Calculated properties

1. rock-salt CaSe (Fm-3m), +3% uniaxial strain along [001], other dimensions held: PBEsol energy relative to the unstrained cell 6.926 meV/atom, uniaxial stress, positive in tension 2.986 GPa
2. B1 TiC, -1.2% biaxial strain in the (001) plane: MEAM (force field) energy relative to the unstrained cell 5.878 meV/atom, mean in-plane stress, positive in tension -7.456 GPa
3. galena (PbS) (Fm-3m), -1.5% biaxial strain in the (001) plane: r2SCAN energy relative to the unstrained cell 6.204 meV/atom, mean in-plane stress, positive in tension -2.522 GPa
4. wurtzite ZnS (P6$_{3}$mc), +3% biaxial strain in the (0001) plane, other dimensions held: PET-OMat-S+D3(BJ) (machine-learned potential) energy relative to the unstrained cell 18.20 meV/atom, mean in-plane stress, positive in tension 4.753 GPa
5. zinc blende BP, +1.5% biaxial strain in the (110) plane, other dimensions held: PET-OMAD-S (machine-learned potential) energy relative to the unstrained cell 6.578 meV/atom, mean in-plane stress, positive in tension 5.903 GPa
6. MgO (Fm-3m), -1.2% biaxial strain in the (001) plane: PBEsol energy relative to the unstrained cell 2.900 meV/atom, mean in-plane stress, positive in tension -4.224 GPa
7. rutile-type RuO$_{2}$, -1.5% biaxial strain in the (001) plane: GFN1-xTB (tight binding) energy relative to the unstrained cell 4.054 meV/atom, mean in-plane stress, positive in tension -4.769 GPa
8. 2H-SiC (P63mc), -0.8% biaxial strain in the (11-20) plane: MACE-MPA-0 (machine-learned potential) energy relative to the unstrained cell 2.270 meV/atom, mean in-plane stress, positive in tension -4.342 GPa